Calculated properties

DFT (PBEsol) gives the monoclinic As3TaW(0 0 1) surface (space group #12) (8.0 Å thick film) a density of states N(E) averaged over approximately EF ± 0.2 eV of 0.520 states/eV per atom.
DFT-LDA gives rhombohedral Ga3MgNi4 (space group #166) a density of states N(E) averaged over approximately EF ± 0.2 eV of 0.437 states/eV per atom.
r2SCAN+SOC gives the hexagonal LaPdSn(10-10) surface (space group #189) (13.1 Å thick film) a density of states N(E) averaged over approximately EF ± 0.2 eV of 0.492 states/eV per atom.
r2SCAN meta-GGA predicts that tetragonal NiPdSb2Sr (space group #129) has a density of states N(E) averaged over approximately EF ± 0.2 eV of 0.491 states/eV per atom.
HSE06 hybrid DFT gives tetragonal La3MgY2 (space group #123) a density of states N(E) averaged over approximately EF ± 0.2 eV of 1.062 states/eV per atom.
DFT (PBEsol) predicts that the δ-NbNi3(0 0 1) surface (9.0 Å thick film) has a density of states N(E) averaged over approximately EF ± 0.2 eV of 0.686 states/eV per atom.
HSE06 hybrid DFT gives a (10-10) surface slab of AuBi (thickness t ≈ 12 Å) a density of states N(E) averaged over approximately EF ± 0.2 eV of 0.334 states/eV per atom.
DFT-LDA predicts that the (001) surface of YIrSn (space group Pnma) (15.9 Å film) has a density of states N(E) averaged over approximately EF ± 0.2 eV of 0.609 states/eV per atom.
DFT-LDA predicts that a two-dimensional structure of monoclinic Se4TeV (space group #12) (4L) has a density of states N(E) averaged over approximately EF ± 0.2 eV of 0.512 states/eV per atom, a spin polarization around the Fermi energy of 85.14 % and a maximum local spin moment of 1.194 μB.
HSE06 hybrid DFT gives the tetragonal Bi4Hf5(0 0 1) surface (space group #87) (5.7 Å thick film) a density of states N(E) averaged over approximately EF ± 0.2 eV of 0.489 states/eV per atom.
vdW-DF3-opt1 predicts that the (11-20) surface of Pt2AuZn7 (space group P3m1) (4.3 Å film) (remark: doubtful) has a density of states N(E) averaged over approximately EF ± 0.2 eV of 0.351 states/eV per atom.
vdW-DF3-opt2 gives the (110) surface of Pt5Cu (space group P4/mmm) (7.8 Å film) (remark: doubtful) a density of states N(E) averaged over approximately EF ± 0.2 eV of 1.453 states/eV per atom.